Calculated properties

crystal  space group  case  method  result  experimental value
CaY$_2$Te$_4$  R$\bar{3}$m  -  r²SCAN+rVV10  volumetric mass density 5.05 g/cm³; E$_{coh}$ per atom 4.69 eV per atom  -
K3Bi8  P-4m2  -  DFT-r2SCAN  volumetric mass density 7.05 g/cm³; E$_{coh}$ per atom 2.14 eV per atom; N(E$_F$) 0.456 per eV per atom  -
WRe$_2$B  Pnma  -  DFT-r2SCAN  volumetric mass density 18.63 g/cm³; energy above the convex hull of competing phases 13 meV/atom; E$_{coh}$ per atom 7.55 eV per atom; N(E$_F$) 0.46 per eV per atom  -
KGaO2  P212121  -  DFT-PBEsol  volumetric mass density 3.91 g/cm³  KGaO2 (Pbca): density = 3.78 g/cm³
TmMg$_3$  P6$_3$/mmc  nonmagnetic calculation  DFT-r2SCAN  volumetric mass density 4.10 g/cm³; N(E$_F$) 0.858 per eV per atom  -
V$_4$MoC$_5$  P$\bar{6}$m2  -  DFT-PBE  volumetric mass density 6.37 g/cm³; energy above the convex hull of competing phases 64 meV/atom; E$_{coh}$ per atom 7.09 eV per atom; N(E$_F$) 0.28 per eV per atom  -
Ba$_2$CdP$_2$  Ibam  -  DFT-PBE  volumetric mass density 4.81 g/cm³; energy above the convex hull of competing phases 55 meV/atom; E$_{coh}$ per atom 3.16 eV per atom  -
Hf9Re4Be  P63/mmc  -  DFT-r2SCAN  volumetric mass density 14.66 g/cm³; energy above the convex hull of competing phases -44 meV/atom; E$_{coh}$ per atom 6.82 eV per atom; N(E$_F$) 0.61 per eV per atom  -
BaAuTeF  Cmce  -  r²SCAN+rVV10  volumetric mass density 8.34 g/cm³; energy above the convex hull of competing phases 45 meV/atom; E$_{coh}$ per atom 4.46 eV per atom  -
UNi2Ge2  I4/mmm  -  DFT-r2SCAN  volumetric mass density 10.30 g/cm³; energy above the convex hull of competing phases 13 meV/atom; E$_{coh}$ per atom 5.03 eV per atom; N(E$_F$) 0.54 per eV per atom  -
Pt$_3$Cu$_3$Al$_2$  Pn$\bar{3}$m  -  DFT-PBE  volumetric mass density 12.43 g/cm³; energy above the convex hull of competing phases 64 meV/atom; E$_{coh}$ per atom 4.80 eV per atom; N(E$_F$) 0.31 per eV per atom  -
CaBi3  Cmcm  -  DFT-r2SCAN  volumetric mass density 8.64 g/cm³; energy above the convex hull of competing phases 59 meV/atom; E$_{coh}$ per atom 2.64 eV per atom; N(E$_F$) 0.56 per eV per atom  -
NdCoGa  Pnma  -  DFT-PBE  volumetric mass density 7.94 g/cm³; energy above the convex hull of competing phases 0 meV/atom; N(E$_F$) 0.71 per eV per atom  -
GdIrB$_2$  Pnma  -  DFT-r2SCAN  volumetric mass density 12.09 g/cm³; energy above the convex hull of competing phases 1 meV/atom; E$_{coh}$ per atom 6.63 eV per atom; N(E$_F$) 0.12 per eV per atom  -
Li2ZnSn5  I-42d  -  DFT-r2SCAN  volumetric mass density 5.16 g/cm³; energy above the convex hull of competing phases 86 meV/atom; E$_{coh}$ per atom 2.73 eV per atom  -
ilmenite-type zinc metasilicate  -  -  DFT-r2SCAN  volumetric mass density 5.24 g/cm³; energy above the convex hull of competing phases 115 meV/atom; E$_{coh}$ per atom 5.31 eV per atom  density = 5.253 g/cm³ (ilmenite, X-ray density, powder X-ray diffraction)
CuScZrSe$_4$  Imma  -  DFT-PBE  volumetric mass density 5.18 g/cm³; energy above the convex hull of competing phases 7 meV/atom; E$_{coh}$ per atom 4.70 eV per atom; N(E$_F$) 0.04 per eV per atom  -
KCrSn$_2$O$_6$  P2/m  -  r²SCAN+U  volumetric mass density 4.51 g/cm³  -
RbPoF5  I4mm  -  DFT-r2SCAN  volumetric mass density 2.86 g/cm³; energy above the convex hull of competing phases 145 meV/atom; E$_{coh}$ per atom 3.52 eV per atom  -
Li$_3$Mg$_2$Zr$_2$B$_2$  P$\bar{6}$m2  -  DFT-r2SCAN  volumetric mass density 2.72 g/cm³; energy above the convex hull of competing phases 31 meV/atom; E$_{coh}$ per atom 3.89 eV per atom; N(E$_F$) 0.37 per eV per atom  -
CsAu$_2$P  P4/nmm  -  r²SCAN+rVV10  volumetric mass density 8.15 g/cm³; E$_{coh}$ per atom 3.42 eV per atom  -
lithium hydride  I$\bar{4}$3d  -  DFT-PBE  volumetric mass density 0.68 g/cm³; energy above the convex hull of competing phases 109 meV/atom; E$_{coh}$ per atom 2.25 eV per atom  LiH (Fm-3m): cohesive energy = 112.5 kcal/mol (298 K); LiH (NaCl type, Fm-3m): density = 0.769 g/cm³
Cs$_6$PtI  Fm$\bar{3}$m  -  DFT-r2SCAN  volumetric mass density 2.47 g/cm³; E$_{coh}$ per atom 1.79 eV per atom; N(E$_F$) 0.52 per eV per atom  -
platinum monoboride  P6$_3$/mmc  -  DFT-PBE  volumetric mass density 15.33 g/cm³; energy above the convex hull of competing phases 258 meV/atom; E$_{coh}$ per atom 5.83 eV per atom; N(E$_F$) 0.47 per eV per atom  density = 17.25 g/cm³ (hexagonal, theoretical density from lattice)